DFT results

Task: estimate the DD-RSH-CAM result for a B interstitial in beta-Si3N4.
Answer: d_NN(B–N) at q = +3 1.44 Å, d_NN(B–N) at q = +2 1.51 Å and d_NN(B–N) at q = -3 1.64 Å